DFT results

Compound	Symmetry	Functional	Remark	Result	experimental value
hübnerite (WMnO4)	-	r2SCAN+U, harmonic	with Born charges and ε∞ in PBEsol+U	maximum Gamma-point phonon wavenumber with the LO-TO correction 882 1/cm	-
perovskite KMgF3	Pm-3m	HSEsol	-	maximum Gamma-point phonon wavenumber with the LO-TO correction 572 1/cm	-
tetragonal Na<sub>3</sub>PS<sub>4</sub>	P-42<sub>1</sub>c	LDA	-	maximum Gamma-point phonon wavenumber with the LO-TO correction 556 1/cm	-
rock-salt InTe	-	PBE	the same as without the splitting, since it is a metal in PBE	maximum Gamma-point phonon wavenumber with the LO-TO correction 77.0 1/cm	-
rock-salt RbF	Fm-3m	RPBE	-	maximum Gamma-point phonon wavenumber with the LO-TO correction 234 1/cm; long-wavelength LO phonon frequency ω<sub>LO</sub> 234 1/cm	zone-centre LO phonon 289 cm⁻¹ (rock salt)
delafossite LaCuO<sub>2</sub>	-	r2SCAN+D4	-	maximum Gamma-point phonon wavenumber with the LO-TO correction 705 1/cm	-
EuF2	Fm-3m	vdW-DF3-opt2	the same as without the splitting, since it is a metal in vdW-DF3-opt2	maximum Gamma-point phonon wavenumber with the LO-TO correction 281 1/cm	zone-centre LO phonon 347 cm⁻¹ (fluorite, 298 K)
strontiofluorite (SrF<sub>2</sub>)	-	BLYP	-	maximum Gamma-point phonon wavenumber with the LO-TO correction 361 1/cm; long-wavelength LO phonon frequency ω<sub>LO</sub> 361 1/cm	zone-centre LO phonon 366 cm⁻¹ (fluorite)
tetragonal URu2Si2	I4/mmm	PBE	the same as without the splitting, since it is a metal in PBE	maximum Gamma-point phonon wavenumber with the LO-TO correction 438 1/cm	-
KCl	-	PBE	-	maximum Gamma-point phonon wavenumber with the LO-TO correction 197 1/cm; long-wavelength LO phonon frequency ω<sub>LO</sub> 197 1/cm	zone-centre LO phonon 214 cm⁻¹ (infrared reflectivity oscillator fit)
YBCO (Ba2YCu3O7)	-	BLYP	the same as without the splitting, since it is a metal in BLYP	maximum Gamma-point phonon wavenumber with the LO-TO correction 528 1/cm	-
zero-dimensional perovskite Cs<sub>4</sub>PbBr<sub>6</sub>	R-3c	PBE0	-	maximum Gamma-point phonon wavenumber with the LO-TO correction 124 1/cm	-
Be	P6<sub>3</sub>/mmc	AM05	the same as without the splitting, since it has no polar mode	maximum Gamma-point phonon wavenumber with the LO-TO correction 711 1/cm	-
BiMnO3	C2/c	PBE	the same as without the splitting, since it is a metal in PBE	maximum Gamma-point phonon wavenumber with the LO-TO correction 506 1/cm	-
NdVO<sub>4</sub>	I4<sub>1</sub>/amd	r2SCAN	-	maximum Gamma-point phonon wavenumber with the LO-TO correction 956 1/cm	-
fluorite CdF<sub>2</sub>	Fm-3m	HSE06	-	maximum Gamma-point phonon wavenumber with the LO-TO correction 383 1/cm; long-wavelength LO phonon frequency ω<sub>LO</sub> 383 1/cm	zone-centre LO phonon 404 cm⁻¹ (fluorite, 298 K)